DFT results

When substitutional Co in silicon (charge 0, spin 1/2, about C3v symmetry, nucleus: Si with 1 Co at 2.31 Å and 3 Si at 2.35 Å, 2.31 Å from the atom with the most spin) is calculated with DD-PBE0 on HSE06 geometries (remark: not fully relaxed; may be spin-contaminated), the net spin within the atom's Voronoi cell is 0.120 electrons.
When an O atom (bonded to 3 Si at 1.76 to 1.79 Å; 2.5 Å from the defect's centre; 2.3 Å into the Si from the interface) at interstitial H (charge +1; 0.9 Å into the Si from the interface) in a stack of Si4O5N2 on Si(001) is calculated with PBEsol ΔSCF on HSE06 geometries (remark: atoms' shifts narrowly missed their lab check; one small model of the interface; includes this model's interface dipole), the O 1s BE shift (reference: mean peak position inside the amorphous Si4O5N2, defect absent) is 0.61 eV, the initial-state contribution to the O 1s core-level shift relative to the mean line position inside defect-free amorphous Si4O5N2 is 1.92 eV and the final-state shift ΔEFS(O 1s) vs. the mean line inside a-Si4O5N2 without the defect is -1.31 eV.